DFT results

Th2ZrH6 (I4/mmm) by r2SCAN+rVV10 → heat of formation -0.57 eV per atom
RbPbLuF6 (Cmc21) by PBE → heat of formation -3.16 eV per atom
ThAu2Si2 (I4/mmm, tetragonal) by PBE → heat of formation -0.56 eV per atom
LuYBr6 (R-3, rhombohedral) by r2SCAN+rVV10 → heat of formation -2.06 eV per atom
NiRhF6 (R-3, rhombohedral) by PBE → heat of formation -1.60 eV per atom
RbCrF4 (C2/c, monoclinic) by r2SCAN+U → heat of formation -3.11 eV per atom
LaAl2Ge2 (R-3m) by PBE → heat of formation -0.44 eV per atom
KCuSe (P-6m2, hexagonal) by r2SCAN+rVV10 → heat of formation -0.80 eV per atom
MnPO4 (C2/c, monoclinic) by r2SCAN+U+rVV10 → heat of formation -2.25 eV per atom
CoSbTe (Pmn21, orthorhombic) by r2SCAN+rVV10 → heat of formation -0.20 eV per atom
Ac3SbTe3 (R3c) by r2SCAN+rVV10 → heat of formation -1.83 eV per atom
MoFeP (Pnma, orthorhombic), non-spin-polarized by r2SCAN → heat of formation -0.45 eV per atom